Formula & Case & Method & Nuclear quadrupole coupling constant (NQCC) of gallium-69 [MHz] & Spin density integrated over the atom's Voronoi cell [electrons] \\
\hline
wurtzite GaN & N–Sc complex (N_i–Sc_Ga), charge +2, spin 1/2, about Cs symmetry, nucleus: Ga with 3 N at 1.87 Å, 2.56 Å from the atom with the most spin & DD-PBE0 on HSE06 geometries & 107 & -0.001 \\